Calculated properties

Calculations on Ge incorporated on the Al sublattice adjacent to C incorporated on the O sublattice in α-alumina (No. 167) (charge +1, spin 1, about C1 symmetry, nucleus: O with 4 Al at 1.86 to 2.00 Å, 2.65 Å from the atom with the most spin) with HSE yield a net p spin on the atom (in its PAW sphere) of 0.043 electrons.
With HSE, we obtain for F in an interstitial position adjacent to Be incorporated on the Si sublattice in 4H-silicon carbide (No. 186) (4H polytype, charge 0, spin 1/2, on the hexagonal site of Si, about Cs symmetry, nucleus: Be with 1 F at 1.52 Å and 2 C at 1.71 Å, part of the defect, 2.46 Å from the atom with the most spin) a net p spin on the atom (in its PAW sphere) of 0.011 electrons.